DFT results

* LiPdCl4 (lithium palladium chloride) (P2_1/c): r²SCAN+rVV10 shifted to the HSE06 gap refractive index extrapolated to infinite wavelength 2.27, electronic contribution to the dielectric constant 5.16, 589 nm refractive index 3.35, double refraction at long wavelengths 0.220, refractive-index anisotropy at 589 nm 2.067, direct optical absorption onset E_onset at 1 μm⁻¹ 2.02 eV
* AgBrCl2 (R-3m): r²SCAN+rVV10 shifted to the HSE06 gap refractive index extrapolated to infinite wavelength 2.24, electronic contribution to the dielectric constant 5.03, 589 nm refractive index 2.49, double refraction at long wavelengths 1.118, refractive-index anisotropy at 589 nm 1.505, direct optical absorption onset E_onset at 1 μm⁻¹ 2.35 eV
* B2MnO5Sr (Pbca): r²SCAN+U shifted to the HSE06 gap refractive index extrapolated to infinite wavelength 1.71, electronic contribution to the dielectric constant 2.94, 589 nm refractive index 1.73, double refraction at long wavelengths 0.037, refractive-index anisotropy at 589 nm 0.038, Abbe no. 58
* SrWO4 (strontium tungsten oxide) (P2_1/c): r²SCAN shifted to the HSE06 gap refractive index extrapolated to infinite wavelength 1.86, electronic contribution to the dielectric constant 3.46, 589 nm refractive index 1.89, double refraction at long wavelengths 0.061, refractive-index anisotropy at 589 nm 0.065, Abbe no. 42; vs measured: SrWO4 (scheelite, I41/a): refractive index = 1.8678 (single crystal, at 808 nm, along c, minimum deviation prism)
* HNpO6Sr2 (P1): r²SCAN shifted to the HSE06 gap + spin-orbit coupling refractive index extrapolated to infinite wavelength 1.95, electronic contribution to the dielectric constant 3.81, 589 nm refractive index 2.02, double refraction at long wavelengths 0.133, refractive-index anisotropy at 589 nm 0.134, Abbe no. 14
* AtBrF2Ra2 (P4mm): r²SCAN+rVV10 shifted to the HSE06 gap refractive index extrapolated to infinite wavelength 1.88, electronic contribution to the dielectric constant 3.53, 589 nm refractive index 1.92, double refraction at long wavelengths 0.015, refractive-index anisotropy at 589 nm 0.017, Abbe no. 30
* PbPu(BO3)2 (R-3): r²SCAN shifted to the HSE06 gap refractive index extrapolated to infinite wavelength 1.97, electronic contribution to the dielectric constant 3.89, 589 nm refractive index 2.04, double refraction at long wavelengths 0.058, refractive-index anisotropy at 589 nm 0.065, direct optical absorption onset E_onset at 1 μm⁻¹ 2.72 eV
* CsLiVCl6 (cesium lithium vanadium chloride) (P312): r²SCAN+U+rVV10 shifted to the HSE06 gap refractive index extrapolated to infinite wavelength 1.81, electronic contribution to the dielectric constant 3.26, 589 nm refractive index 1.91, double refraction at long wavelengths 0.005, refractive-index anisotropy at 589 nm 0.027, direct optical absorption onset E_onset at 1 μm⁻¹ 2.50 eV
* C10H9ClO2 (P-1): r²SCAN+rVV10 shifted to the HSE06 gap refractive index extrapolated to infinite wavelength 1.85, electronic contribution to the dielectric constant 3.44, 589 nm refractive index 1.95, double refraction at long wavelengths 0.640, refractive-index anisotropy at 589 nm 0.817, direct optical absorption onset E_onset at 1 μm⁻¹ 3.56 eV
* C2H7N11 (P-1): r²SCAN+rVV10 shifted to the HSE06 gap refractive index extrapolated to infinite wavelength 1.72, electronic contribution to the dielectric constant 2.96, 589 nm refractive index 1.75, double refraction at long wavelengths 0.421, refractive-index anisotropy at 589 nm 0.454, Abbe no. 31
* Sr3CaCu4O8 (Pmmm): r²SCAN shifted to the HSE06 gap refractive index extrapolated to infinite wavelength 2.50, electronic contribution to the dielectric constant 6.24, 589 nm refractive index 2.90, double refraction at long wavelengths 0.805, refractive-index anisotropy at 589 nm 1.280, direct optical absorption onset E_onset at 1 μm⁻¹ 2.74 eV
* CsAgSrCl4 (P21/m): r²SCAN+rVV10 shifted to the HSE06 gap refractive index extrapolated to infinite wavelength 1.72, electronic contribution to the dielectric constant 2.96, 589 nm refractive index 1.74, double refraction at long wavelengths 0.044, refractive-index anisotropy at 589 nm 0.047, Abbe no. 42
* MnPt2O6 (manganese platinum oxide) (P-31m): r²SCAN shifted to the HSE06 gap refractive index extrapolated to infinite wavelength 3.39, electronic contribution to the dielectric constant 11.5, 589 nm refractive index 3.53, double refraction at long wavelengths 0.090, refractive-index anisotropy at 589 nm 0.549, direct optical absorption onset E_onset at 1 μm⁻¹ 1.35 eV
* Cl3I4Sc3Se (P3m1): r²SCAN+rVV10 shifted to the HSE06 gap refractive index extrapolated to infinite wavelength 2.16, electronic contribution to the dielectric constant 4.68, 589 nm refractive index 2.30, double refraction at long wavelengths 0.122, refractive-index anisotropy at 589 nm 0.170, direct optical absorption onset E_onset at 1 μm⁻¹ 2.86 eV
* CsRbK4Bi2 (P-6m2): r²SCAN+rVV10 shifted to the HSE06 gap refractive index extrapolated to infinite wavelength 2.91, electronic contribution to the dielectric constant 8.49, 589 nm refractive index 2.60, double refraction at long wavelengths 0.344, refractive-index anisotropy at 589 nm 0.567, direct optical absorption onset E_onset at 1 μm⁻¹ 0.47 eV
* Fr2TbAgBr6 (Fm-3m): r²SCAN+rVV10 shifted to the HSE06 gap (remark: 4f levels left out) refractive index extrapolated to infinite wavelength 1.86, electronic contribution to the dielectric constant 3.48, 589 nm refractive index 1.91, Abbe no. 29, direct optical absorption onset E_onset at 1 μm⁻¹ 5.05 eV, calculated absorption onset energy minus bandgap 0.53 eV
* LaMnO6SbSr (Pc): r²SCAN+U shifted to the HSE06 gap refractive index extrapolated to infinite wavelength 2.00, electronic contribution to the dielectric constant 4.00, 589 nm refractive index 2.04, double refraction at long wavelengths 0.018, refractive-index anisotropy at 589 nm 0.019, Abbe no. 31
* C3Na4O11U (Cc): r²SCAN shifted to the HSE06 gap refractive index extrapolated to infinite wavelength 1.66, electronic contribution to the dielectric constant 2.75, 589 nm refractive index 1.68, double refraction at long wavelengths 0.082, refractive-index anisotropy at 589 nm 0.099, Abbe no. 33; vs measured: C3Na4O11U (phase not stated): refractive index = 1.645 (at 589 nm, middle principal value)
* Tb5Dy3N8 (terbium dysprosium nitride) (R-3m): r²SCAN shifted to the HSE06 gap refractive index extrapolated to infinite wavelength 3.18, electronic contribution to the dielectric constant 10.1, 589 nm refractive index 2.87, double refraction at long wavelengths 0.001, refractive-index anisotropy at 589 nm 0.004, direct optical absorption onset E_onset at 1 μm⁻¹ 1.08 eV
* BePtF6 (beryllium platinum fluoride) (R-3): r²SCAN shifted to the HSE06 gap refractive index extrapolated to infinite wavelength 1.76, electronic contribution to the dielectric constant 3.10, 589 nm refractive index 1.79, double refraction at long wavelengths 0.016, refractive-index anisotropy at 589 nm 0.020, Abbe no. 35
* RbAgUS3 (rubidium silver uranium sulfide) (Cmcm): r²SCAN+rVV10 shifted to the HSE06 gap refractive index extrapolated to infinite wavelength 2.27, electronic contribution to the dielectric constant 5.16, 589 nm refractive index 2.41, double refraction at long wavelengths 0.270, refractive-index anisotropy at 589 nm 0.394, direct optical absorption onset E_onset at 1 μm⁻¹ 2.54 eV
* NaAgZnF4 (sodium silver zinc fluoride) (Imma): r²SCAN shifted to the HSE06 gap refractive index extrapolated to infinite wavelength 1.51, electronic contribution to the dielectric constant 2.28, 589 nm refractive index 1.52, double refraction at long wavelengths 0.014, refractive-index anisotropy at 589 nm 0.015, Abbe no. 48
* Cs5NpS6 (cesium neptunium sulfide) (C2/m): r²SCAN shifted to the HSE06 gap + spin-orbit coupling refractive index extrapolated to infinite wavelength 2.16, electronic contribution to the dielectric constant 4.65, 589 nm refractive index 2.21, double refraction at long wavelengths 0.023, refractive-index anisotropy at 589 nm 0.046, direct optical absorption onset E_onset at 1 μm⁻¹ 1.74 eV
* RbHg2InF8 (rubidium mercury indium fluoride) (P-1): r²SCAN shifted to the HSE06 gap refractive index extrapolated to infinite wavelength 1.57, electronic contribution to the dielectric constant 2.48, 589 nm refractive index 1.59, double refraction at long wavelengths 0.088, refractive-index anisotropy at 589 nm 0.093, Abbe no. 44